Calculated properties

Within WC, MgZnGeSe4 (I-4) is found to have a conduction-band effective mass of 0.14 m₀.

Within r2SCAN, Ca1 Cu1 Mg1 (I4mm) is found to have a heat of formation of 0.0 eV/atom.

C1 Sb2 Sc2 Y2 (I4/mmm) was studied in PBEsol, where its wavenumber of the lowest-lying optical phonon at the Brillouin zone centre (negative if imaginary) equals 83.18 cm⁻¹, its ρab (phonon-limited, 300 K) equals 65.59 μΩ cm, its e-ph resistivity at 300 K (I ∥ c) equals 81.41 μΩ cm, its dimensionless electron–phonon coupling λel-ph equals 0.469 and its electron mean free path at 300 K equals 2.719 nm.

Ca2SiGeO6 (Fm-3m) was studied in TM (remark: doubtful: the cell and its end members may not have kept one structure), where its formation energy referenced to the Pm-3m phases of CaSiO3 and CaGeO3 equals 1.662 meV per atom.

Within BEEF-vdW, Au1 Rb1 Se1 (Cmcm) is found to have a calculated minimum direct band gap of 1.915 eV.

zirconium monogermanide (Cmcm) ((001) in-plane biaxial strain of +1.5%) was studied in SCAN, where its V/N equals 19 A^3/atom.

Within MACE-MPA-0+D3(BJ) (machine-learned potential), PInO3 (Cmc21) is found to have a V/N of 14 A^3/atom.

Al4 Cu2 Ir1 Pt1 (P3m1) was studied in PBEsol, where its single-crystal elastic constant C33 equals 272.8 GPa, its single-crystal elastic constant C44 equals 54.67 GPa, its ν (Hill average) equals 0.364, its longitudinal sound velocity vl (polycrystalline) equals 5.026 km/s, its transverse acoustic velocity vT in polycrystalline form equals 2.323 km/s and its θD from elastic constants equals 319.7 K.